First-principles data

| Crystal | Space group | Case | Method | Result |
|---|---|---|---|---|
| KLaS2 | R-3m | interstitial S, in the growth that favours it most | r2SCAN+rVV10 with HSE06 band edges | formation energy with Fermi level at valence band top (charge +4) 0.61 eV; formation energy with Fermi level at valence band top (charge +3) 0.07 eV; formation energy with Fermi level at valence band top (charge +2) -0.18 eV; formation energy with Fermi level at valence band top (charge +1) 0.69 eV; formation energy with Fermi level at valence band top (charge 0) 1.24 eV; formation energy with Fermi level at valence band top (charge -2) 7.05 eV |
| VTe4 | P4/mcc | - | r2SCAN+rVV10 | calculated least direct gap 0.51 eV; calculated band gap with spin-orbit coupling 0.27 eV |